monoclinic hafnia (#14), nearest-neighbor Li_i–Y_Hf pair, charge +1, spin 1/2, about C1 symmetry, nucleus: O with 2 Hf at 2.10 to 2.23 Å and 1 Y at 2.28 Å, with the most spin; DD-PBE0 on HSE06 geometries (remark: a lower, rearranged state exists); Fermi contact hyperfine coupling a_iso of ¹⁷O -41.1 MHz; ¹⁷O dipolar hyperfine coupling T (A∥ = a_iso + 2T) -117 MHz; ¹⁷O quadrupolar coupling constant CQ -14.1 MHz; Voronoi spin population of the atom 0.782 electrons
baddeleyite (zirconium dioxide), nearest-neighbor Vac_O–Ti_Zr pair, charge +1, spin 1/2, on the O site with 3 Zr at a mean 2.09 Å, about C1 symmetry, nucleus: O with 2 Zr at 2.00 to 2.12 Å and 1 Ti at 2.11 Å, 2.11 Å from the atom with the most spin; HSE06; Fermi contact hyperfine coupling a_iso of ¹⁷O 3.57 MHz; ¹⁷O dipolar hyperfine coupling T (A∥ = a_iso + 2T) -2.12 MHz; Voronoi spin population of the atom 0.015 electrons; PAW-sphere s spin population of the atom -0.001 electrons; Np↑ − Np↓ in the atom's PAW sphere -0.006 electrons
alpha-aluminum oxide (#167), nearest-neighbor Mg_Al–C_Al pair, charge +1, spin 1/2, about C1 symmetry, nucleus: O with 4 Al at 1.87 to 2.02 Å, 2.49 Å from the atom with the most spin; r2SCAN on HSE06 geometries (remark: in a test radical the isotropic part was over 25% off the all-electron value); Fermi contact hyperfine coupling a_iso of ¹⁷O -23.3 MHz; ¹⁷O dipolar hyperfine coupling T (A∥ = a_iso + 2T) -22.2 MHz
alpha-quartz SiO2 (P3221), Hf on Si's site next to interstitial Na, charge 0, spin 1/2, about C1 symmetry, nucleus: O with 2 Si at 1.62 to 1.63 Å, 3.39 Å from the atom with the most spin; PBEsol on HSE06 geometries (remark: this charge is never the stable one); Fermi contact hyperfine coupling a_iso of ¹⁷O -25.5 MHz; ¹⁷O dipolar hyperfine coupling T (A∥ = a_iso + 2T) -1.47 MHz; ¹⁷O quadrupolar coupling constant CQ -5.20 MHz; Voronoi spin population of the atom 0.030 electrons
tetragonal germania, Fe_Ge, charge +1, spin 3/2, about D2h symmetry, nucleus: O with 3 Ge at 1.87 to 1.90 Å, 3.44 Å from the atom with the most spin, mean of 4 alike; r2SCAN on HSE06 geometries (remark: in a test radical the isotropic part was over 25% off the all-electron value); Fermi contact hyperfine coupling a_iso of ¹⁷O -2.11 MHz; ¹⁷O dipolar hyperfine coupling T (A∥ = a_iso + 2T) -0.70 MHz
cubic MgO (magnesia) (#225), nearest-neighbor Ti_Mg–Sc_Mg pair, charge +1, spin 1, about C2v symmetry, nucleus: O with 6 Mg at 2.08 to 2.11 Å, 4.7 Å from the atom with the most spin, mean of 2 alike; PBEsol on HSE06 geometries; Fermi contact hyperfine coupling a_iso of ¹⁷O -0.71 MHz; ¹⁷O dipolar hyperfine coupling T (A∥ = a_iso + 2T) -0.15 MHz; ¹⁷O quadrupolar coupling constant CQ 0.19 MHz; Voronoi spin population of the atom 0.001 electrons
β-gallium(III) oxide (#12), nearest-neighbor Vac_O–Zn_Ga pair, charge 0, spin 1/2, on the O site with 3 Ga at a mean 1.91 Å and the Ga site with 6 O at a mean 2.00 Å, about C1 symmetry, nucleus: O with 3 Ga at 1.85 to 1.91 Å, 3.47 Å from the atom with the most spin; DD-PBE0 on HSE06 geometries (remark: this charge is never the stable one); Fermi contact hyperfine coupling a_iso of ¹⁷O -16.2 MHz; ¹⁷O dipolar hyperfine coupling T (A∥ = a_iso + 2T) -2.02 MHz; ¹⁷O quadrupolar coupling constant CQ 6.94 MHz; Voronoi spin population of the atom 0.018 electrons
tetragonal HfSiO4 (hafnium orthosilicate) (#141), nearest-neighbor F_O–B_Si pair, charge -1, spin 1/2, about Cs symmetry, nucleus: O with 1 B at 1.44 Å and 2 Hf at 2.13 to 2.24 Å, 1.44 Å from the atom with the most spin; DD-PBE0 on HSE06 geometries (remark: this charge is never the stable one); Fermi contact hyperfine coupling a_iso of ¹⁷O -44.8 MHz; ¹⁷O dipolar hyperfine coupling T (A∥ = a_iso + 2T) -5.83 MHz; ¹⁷O quadrupolar coupling constant CQ -4.27 MHz; Voronoi spin population of the atom 0.044 electrons
HfZrO4 (HZO) (#7), nearest-neighbor Ta_Hf–Si_Hf pair, polar orthorhombic phase, Hf and Zr in alternate (001) planes, charge 0, spin 1/2, about C1 symmetry, nucleus: O with 1 Ta at 2.10 Å, 2 Zr at 2.15 to 2.20 Å and 1 Hf at 2.26 Å, 2.1 Å from the atom with the most spin; r2SCAN on HSE06 geometries (remark: this charge is never the stable one; in a test radical the isotropic part was over 25% off the all-electron value); Fermi contact hyperfine coupling a_iso of ¹⁷O -2.51 MHz; ¹⁷O dipolar hyperfine coupling T (A∥ = a_iso + 2T) -3.51 MHz
wurtzite zinc(II) oxide (#186), nearest-neighbor Vac_Zn–S_O pair, charge +1, spin 1/2, about C1 symmetry, nucleus: O with 1 S at 1.63 Å and 2 Zn at 2.09 to 2.14 Å, 1.63 Å from the atom with the most spin; HSE06; Fermi contact hyperfine coupling a_iso of ¹⁷O -10.0 MHz; ¹⁷O dipolar hyperfine coupling T (A∥ = a_iso + 2T) -16.3 MHz; ¹⁷O quadrupolar coupling constant CQ -10.5 MHz; EFG asymmetry parameter η 0.25; Voronoi spin population of the atom 0.086 electrons; PAW-sphere s spin population of the atom 0.002 electrons
hexagonal lanthana (#164), nearest-neighbor Hf_La–Hf_La pair, charge -1, spin 1/2, about C1 symmetry, nucleus: O with 4 La at 2.32 to 2.39 Å, 4.5 Å from the atom with the most spin; PBEsol on HSE06 geometries (remark: this charge is never the stable one; the cell is far too small for this state); Fermi contact hyperfine coupling a_iso of ¹⁷O -0.43 MHz; ¹⁷O dipolar hyperfine coupling T (A∥ = a_iso + 2T) -2.72 MHz; ¹⁷O quadrupolar coupling constant CQ 0.68 MHz; Voronoi spin population of the atom 0.058 electrons
bixbyite yttria, nearest-neighbor N_O–N_O pair, charge +3, spin 1/2, about C1 symmetry, nucleus: O with 4 Y at 2.28 to 2.31 Å, 3.66 Å from the atom with the most spin; HSE06; Fermi contact hyperfine coupling a_iso of ¹⁷O -3.83 MHz; ¹⁷O dipolar hyperfine coupling T (A∥ = a_iso + 2T) -2.45 MHz; ¹⁷O quadrupolar coupling constant CQ 0.91 MHz; EFG asymmetry parameter η 0.76; Voronoi spin population of the atom 0.014 electrons; PAW-sphere s spin population of the atom 0.001 electrons